DFT results

r²SCAN+rVV10 predicts that MgAlNOF6 in Ima2, orthorhombic has a bulk modulus K of 55 GPa. r²SCAN gives M'-YTaO4 in P2/c, monoclinic a bulk modulus K of 157 GPa. r²SCAN gives wolframite-type ScNbO4 in P2/c, monoclinic a bulk modulus K of 180 GPa. r²SCAN predicts that ZrTa2O7 in C2 has a bulk modulus K of 204 GPa. r²SCAN+rVV10 gives In(SeO3)Cl in Pnma a bulk modulus K of 45 GPa. r²SCAN gives KNbS2 in P21/m a bulk modulus K of 68 GPa. r²SCAN+rVV10 predicts that YSnS2 in R-3m, rhombohedral has a bulk modulus K of 51 GPa. r²SCAN predicts that LiBiS2 in Fd-3m, cubic has a bulk modulus K of 46 GPa. r²SCAN predicts that ordered AuCd0.75Zn0.25 in Im-3m, cubic has a bulk modulus K of 112 GPa. r²SCAN gives AgGaSiS4 in I-4, tetragonal a bulk modulus K of 44 GPa. r²SCAN gives Sr2Ac3N3H4 in I4/mmm, tetragonal a bulk modulus K of 60 GPa. r²SCAN+rVV10 predicts that Ta9IrSb2 in I4/mmm, tetragonal has a bulk modulus K of 207 GPa. r²SCAN gives Si11As4 in F-43m, cubic a bulk modulus K of 79 GPa. r²SCAN gives Mg4B6O12Te in I-43m, cubic a bulk modulus K of 173 GPa. r²SCAN predicts that LuCuO2 in R-3m, rhombohedral has a bulk modulus K of 136 GPa. r²SCAN predicts that CaLa(O2)2F in Cmcm, orthorhombic has a bulk modulus K of 96 GPa. r²SCAN gives ordered PdI1.5Br0.5 in P2_1, monoclinic a bulk modulus K of 11 GPa. PBEsol predicts that Rh3Ge2 in Cmcm, orthorhombic has a bulk modulus K of 214 GPa. r²SCAN predicts that NiAlSi in Ima2, orthorhombic has a bulk modulus K of 155 GPa. r²SCAN+rVV10 gives MgInAlS4 in I-4, tetragonal a bulk modulus K of 40 GPa. r²SCAN gives Sc7B8O3 in P-3m1, trigonal a bulk modulus K of 193 GPa. In experiments on ReB2 (P63/mmc), the bulk modulus is 334 GPa. r²SCAN predicts that hexagonal ReB2 has a bulk modulus K of 354 GPa. r²SCAN predicts that ScNb3N3 in Pm-3m, cubic has a bulk modulus K of 272 GPa. r²SCAN gives LiSc2Au in F-43m, cubic a bulk modulus K of 75 GPa. r²SCAN gives La3CoO in Pnma, orthorhombic a bulk modulus K of 65 GPa. r²SCAN predicts that LuSn3 in Cmcm, orthorhombic has a bulk modulus K of 64 GPa. r²SCAN+U predicts that LuTaV2O6 in R3, rhombohedral has a bulk modulus K of 170 GPa. r²SCAN gives TiTc2Se in P4/nmm, tetragonal a bulk modulus K of 73 GPa. r²SCAN predicts that NaSb3Te2 in P-3m1, trigonal has a bulk modulus K of 37 GPa. r²SCAN gives Ti3MnB8 in P6/mmm, hexagonal a bulk modulus K of 248 GPa. r²SCAN+rVV10 predicts that Cs3Ag2GaS4 in P2_1/c, monoclinic has a bulk modulus K of 21 GPa. PBEsol gives Ca8Pd7Ag in Pm-3m a bulk modulus K of 61 GPa.